We ran AM05 on the (11-20) surface of ordered Mg0.5Cd0.5Se in P3m1, #156 (8.6 Å film) (remark: doubtful: it includes the strain energy of another functional's geometry) and found that its surface energy is 0.35 J/m².